Calculations on the (100) BaCo2GdO5 surface (#123) (Co2O3 termination above BaGdO2 and, on the other side, BaGdO2 termination above Co2O3) with r2SCAN meta-GGA yield an averaged surface energy E_surf of 1.15 J/m² and an isotropic part of the mean tensile surface stress of 2.2 N/m.

Calculations on the (101) Ge4In6Y11 surface (#139) (Y termination above 2 In and, on the other side, 2 Y termination above 2 In) with r2SCAN meta-GGA yield an averaged surface energy E_surf of 1.17 J/m² and an isotropic part of the mean tensile surface stress of 1.4 N/m.

With r2SCAN+rVV10, we obtain for the (100) spinel CdSc2Se4 surface (half a layer of Cd termination above 2 Se) an averaged surface energy E_surf of 0.66 J/m², a position of filled surface states above the valence band edge of 0.20 eV and an isotropic part of the mean tensile surface stress of 0.1 N/m.

Calculations on the (111) C15 Fe2Hf surface (Hf termination above Fe and, on the other side, 3 Fe termination above Hf) with r2SCAN meta-GGA yield an averaged surface energy E_surf of 2.63 J/m² and an isotropic part of the mean tensile surface stress of 1.1 N/m.

Calculations on the (110) surface of Sr3ZnCoO6 (C2/c) (ending in O over SrZn, O, Sr and O and, on the other side, ending in Sr over O) with r2SCAN+U yield an averaged surface energy E_surf of 1.20 J/m², a position of filled surface states above the valence band edge of 0.22 eV, an empty surface state depth below EC of 0.20 eV and an isotropic part of the mean tensile surface stress of 1.0 N/m.

Calculations on the (20-1) surface of Cr5Se8 (C2/m) (ending in 3 Se over Se and, on the other side, ending in Cr over 3 Se) with r2SCAN meta-GGA yield an averaged surface energy E_surf of 0.51 J/m² and an isotropic part of the mean tensile surface stress of 0.6 N/m.

With r2SCAN meta-GGA, we obtain for the (111) surface of Ba2Ir3O9 (I23) (ending in 3 O (out of BaO3) over 3 O and, on the other side, ending in Ba (out of BaO3) over 3 O) an averaged surface energy E_surf of 1.21 J/m² and an isotropic part of the mean tensile surface stress of 0.3 N/m.

With r2SCAN meta-GGA, we obtain for the (10-11) BaCaGe2Zn2 surface (#164) (Ca termination above Zn and, on the other side, Zn termination above Ge) an averaged surface energy E_surf of 0.89 J/m² and an isotropic part of the mean tensile surface stress of 1.2 N/m.

With r2SCAN meta-GGA, we obtain for the (001) surface of La5Pt2O12 (C2/m) (ending in La over 2 O and, on the other side, ending in LaO2 over 2 O) an averaged surface energy E_surf of 0.98 J/m² and an isotropic part of the mean tensile surface stress of 0.3 N/m.

Calculations on the (11-20) epsilon-titanium monoxide surface (2 O termination above O and, on the other side, 3 Ti termination above O) with r2SCAN meta-GGA yield an averaged surface energy E_surf of 1.86 J/m² and an isotropic part of the mean tensile surface stress of 3.0 N/m.

Calculations on the (010) CuNi3O4 surface (#65) (O termination above 2 Ni and, on the other side, CuNiO2 termination above O) with r2SCAN+U yield an averaged surface energy E_surf of 0.90 J/m², an empty surface state depth below EC of 0.42 eV and an isotropic part of the mean tensile surface stress of 3.1 N/m.

With r2SCAN+rVV10, we obtain for the (10-1) surface of C18H12F4MnN2O6 (P-1) (ending in H over CN (out of CNF), CH (out of CH2O2F), CH, C, C (out of CH) and 2 H and, on the other side, ending in H (out of CH) over HO2F (out of CH2O2F), F (out of CNF), C and 2 C) an averaged surface energy E_surf of 0.25 J/m² and an isotropic part of the mean tensile surface stress of 0.1 N/m.

With r2SCAN meta-GGA, we obtain for the (001) Ba11In6O3 surface (#140) (Ba4O3 termination above 2 Ba and, on the other side, 2 Ba termination above Ba3In6) an averaged surface energy E_surf of 0.50 J/m² and an isotropic part of the mean tensile surface stress of 0.5 N/m.

With r2SCAN meta-GGA, we obtain for the (10-10) AlGaN2 surface (#156) (GaN termination above AlN and, on the other side, AlN termination above GaN) an averaged surface energy E_surf of 2.11 J/m², a position of filled surface states above the valence band edge of 0.27 eV, an empty surface state depth below EC of 0.50 eV and an isotropic part of the mean tensile surface stress of -1.7 N/m.

Calculations on the (100) Al4Fe8U surface (#139) (Al termination above Fe and, on the other side, UFe2Al2 termination above Al) with r2SCAN meta-GGA yield an averaged surface energy E_surf of 1.93 J/m² and an isotropic part of the mean tensile surface stress of 0.6 N/m.

With r2SCAN meta-GGA, we obtain for the (11-21) CoGeTi surface (#189) (2 Ge termination above 2 Ti and, on the other side, CoGe termination above Ti) an averaged surface energy E_surf of 1.83 J/m² and an isotropic part of the mean tensile surface stress of 1.7 N/m.